Calculated properties

Pd<sub>5</sub>Ni<sub>4</sub> intermetallic [Immm, no. 71], -2% axial strain in the [100] direction by PBEsol → density of states within about 0.2 eV of the Fermi level 1.601 states/eV per atom, spin polarisation near the Fermi level -74.72 %, largest spin moment on one atom 0.794 μB, energy relative to the unstrained cell 3.669 meV/atom, uniaxial stress, positive in tension -4.708 GPa
Si2CGe [Pmc21] by r2SCAN-L → density of states within about 0.2 eV of the Fermi level 0.063 states/eV per atom
gray As, +1.5% axial strain in the [11-20] direction by r2SCAN+D3(BJ) (remark: doubtful: the k-mesh, or the interpolation on it, may be too coarse) → density of states within about 0.2 eV of the Fermi level 0.071 states/eV per atom
Nb<sub>4</sub>Ru<sub>5</sub>Al intermetallic [P4/mmm, no. 123], fixed Mo<sub>4</sub>Ru<sub>5</sub>Al cell by TM → density of states within about 0.2 eV of the Fermi level 1.060 states/eV per atom
La<sub>5</sub>Ag<sub>4</sub>Zn intermetallic [P4/mmm, no. 123] by r2SCAN → density of states within about 0.2 eV of the Fermi level 0.869 states/eV per atom
SrNbPSe2 [P4/mmm] by PBEsol (remark: doubtful) → density of states within about 0.2 eV of the Fermi level 0.381 states/eV per atom
LaY<sub>2</sub>B<sub>6</sub> (lanthanum yttrium boride) [R-3m, no. 166], (0001)-plane biaxial strain: +3%, cell clamped out of plane by r2SCAN → density of states within about 0.2 eV of the Fermi level 0.415 states/eV per atom, mean in-plane stress, positive in tension 5.059 GPa
LaCu<sub>2</sub>Ga<sub>2</sub> intermetallic [P4/nmm, no. 129], fixed LaRh<sub>2</sub>Ga<sub>2</sub> cell by r2SCAN → density of states within about 0.2 eV of the Fermi level 0.592 states/eV per atom